DFT-HSE06 run on CaY3Bi4 (P2/c) (remark: doubtful: it includes the strain energy of another functional's geometry) finished: enthalpy of formation = -1.04 eV/atom
vdW-DF3-opt2 run on PdTl6 (P4/mmm, No. 123) finished: V/N = 27.7 Å3/atom
r2SCAN+D3(BJ)+SOC run on CdSiAsP (I212121), neutral P vacancy, 32-atom cell, from the pure elements (remark: doubtful: it includes the strain energy of another functional's geometry) finished: E_form = 3.07 eV
DFT-r2SCAN run on SrCo5P2 (Immm, No. 71) finished: Debye temperature derived from elastic moduli = 499.3 K
LDA (VWN) run on niobium(IV) telluride (P6_3/mmc, No. 194) finished: density of states N(E) averaged over approximately EF ± 0.4 eV = 0.668 states/eV per atom
r2SCAN+SOC run on PtPdSi (P4/nmm, No. 129) finished: density of states N(E) averaged over approximately EF ± 0.4 eV = 0.213 states/eV per atom
BEEF-vdW run on Sc6SnGeN (F-43m, No. 216) finished: calculated band gap = 0.00 eV
DFT-HSE06 run on (110) Ag5Al2 surface (I4/mmm, No. 139), 6.5 Å slab (remark: doubtful: it includes the strain energy of another functional's geometry) finished: surface energy σ = 0.91 J m-2
DFT-PBEsol run on DyCd (Pm-3m, No. 221) finished: density of states N(E) averaged over approximately EF ± 0.2 eV = 5.144 states/eV per atom, Fermi-surface average of vF = 0.840 10⁵ m/s, near-EF spin polarization = -83.14 %, maximum spin magnetic moment on a single atom = 4.627 Bohr magnetons
DFT-PBEsol run on Zn4SiGe3O12 (R3, No. 146) finished: static k value = 19.2
DFT-PBEsol run on (10-10) Sc2S surface (P6_3/mmc, No. 194), 11.9 Å slab finished: density of states N(E) averaged over approximately EF ± 0.2 eV = 1.333 states/eV per atom
DFT-PBEsol run on HfRhNiZn (I-4m2, No. 119), Mo atom occupying a Hf lattice site, sublattice concentration 1/8 finished: density of states N(E) averaged over approximately EF ± 0.4 eV = 0.435 states/eV per atom
v2-sregTM run on Ti2In5 (P4/mbm), (100) surface, 9.9 Å film finished: E_vac − EF = 3.90 eV
DFT-HSE06 run on (100) TlSe-type InGaSe2 surface, 12.1 Å slab finished: E_vac − EF = 5.29 eV
DFT (LDA) run on ferrous selenate (Pmn2_1, No. 31), N atom occupying an O lattice site (site 1 of 3), x_N = 12.5% (remark: not the ground state) finished: total spin magnetic moment of the cell = 9 Bohr magnetons, maximum spin magnetic moment on a single atom = 3.697 Bohr magnetons
DFT-r2SCAN run on TaMo3Rh2Co2 (Fmm2, No. 42) finished: bulk modulus = 271 GPa
DFT-HSE06 run on C54 titanium disilicide (Fddd, No. 70), Mo atom occupying a Si lattice site, sublattice concentration 1/24 finished: density of states N(E) averaged over approximately EF ± 0.4 eV = 0.324 states/eV per atom
PET-OMat-S (machine-learned potential) run on SnGe6Se3S2Te2 (Imm2, No. 44) finished: enthalpy of formation = -0.19 eV/atom
DFT (LDA) run on (10-11) Fe4Ni surface (R-3m, No. 166), 6.3 Å slab finished: total magnetic moment per atom = 2.32 μ_B/atom
DFT-HSE06 run on (101) Ti5AlSb2 surface (I4/mcm, No. 140), 9.2 Å slab (remark: doubtful: it includes the strain energy of another functional's geometry) finished: surface energy σ = 1.70 J m-2
r2SCAN+rVV10 run on W2Se3Te (Pmm2) finished: cell parameter a = 3.358 Å, b-axis lattice constant = 13.52 Å, c = 5.809 Å
r2SCAN+D3(BJ) run on SrV2O6 (C2/m), (010) surface, 3.6 Å film finished: calculated Eg (direct) = 2.828 eV
DFT-HSE06 run on BaNiGe (Pnma), (010) surface, 4.2 Å film finished: calculated band gap = 0.58 eV
DFT-PBEsol run on Cd4HgZn3Se8 (Cm, No. 8), neutral Se-site vacancy (site 5 of 8), 32-atom simulation cell, with respect to the elemental phases finished: E_form = 3.01 eV